ligand-exchange pathway from WOCl4 + AlI3 to WOCl3I + AlClI2 in the gas phase; ωB97X-D3(BJ); W–Cl bond distance (reacting bond, first reactant) 2.28 Å; W–Cl Mayer bond order in the first reactant (reacting bond) 1.10; Hirshfeld stockholder charge of the first reactant's tungsten atom 0.69 e; length of the reacting Al–I bond in the second reactant 2.43 Å; Mayer bond order (MBO) of the reactive Al–I bond in the second reactant 1.29; Hirshfeld charge on Al in the second reactant 0.35 e
amorphous InGaZnO_x (In/Ga/Zn molar ratio 5/1/6), O atom (bonded to 1 In, 1 Ga and 2 Zn; 3.29 Å from the defect) at an O vacancy holding one H (charge +1; as H on metal; the missing O was bonded to 1 In and 3 Zn; nearest metals Zn at 1.8 Å, In at 2.1 Å, Zn at 2.4 Å, Zn at 2.4 Å and In at 3.6 Å); DFT-r2SCAN (remark: such values missed their lab check; a learned potential made the glass); ¹⁷O QCC (C_Q) -3.20 MHz; η_Q 0.40
InGaZnO4 (amorphous, quench rate = 270 K/ps), In atom (bonded to 5 O; 3.70 Å from the defect) at an O vacancy (charge 0; the missing O was bonded to 2 In and 2 Zn; nearest metals Zn at 1.5 Å, Zn at 1.9 Å, In at 1.9 Å, In at 2.4 Å and Ga at 3.5 Å); HSE06 on r²SCAN geometries (remark: such values missed their lab check, which had only other elements; a learned potential made the glass); C_Q(¹¹⁵In) -270 MHz
reaction Al(CH3)3* + TiBr4* → Al(CH3)3Br* + TiBr3* on the Al-terminated Al3Ti(110) surface; rev-vdW-DF2 (remark: this method puts whole depositions too far uphill; the program warned about an electronic state); reaction energy with each species adsorbed separately 0.50 eV
gaseous MnBr(CO)2⁺, cation of: bromodicarbonylmanganese; ωB97M-V//ωB97X-D3(BJ); lowest-energy spin multiplicity 6
reaction SiF3I(a) → SiF2I(a) + F(a) on δ-Ni2Si(100), Ni termination, b < a < c axis convention; harmonic transition-state theory on RPBE//rev-vdW-DF2 (remark: a bond is so stretched that an adsorbate may be little more than its pieces; DFT didn't follow the whole path); log10 of the reverse rate coefficient in s⁻¹ per surface site at 300 °C, for unit coverages of the reacting species -1.0
β-N4Si3 [P63/m], Ge_Si–C_N complex, charge +1, C1 symmetry, atom: the defect's C, with 1 N, 2 Si and 1 Ge as neighbours; PBEsol at r²SCAN's lattice; Einstein frequency along the stiffest axis (all other atoms fixed) 802 cm-1
surface-hydroxylated m-ZrO2(-111) (4.5 OH_br/nm²), Si atom (in C3H9Si; bonded to 3 C, and to O of the surface) of reacted SiMe3Cl (split into C3H9Si (on O) and Cl (on Zr)), surface coverage 0.75 nm⁻²; r²SCAN+rVV10 (remark: other products may be lower); minimum bond distance r_min(Si–C) 1.86 Å; d_max(Si–C) 1.87 Å; adsorbate–substrate bond distance d(Si–O) 1.70 Å; vertical distance above the highest heavy atom of the adsorbate-free surface 1.8 Å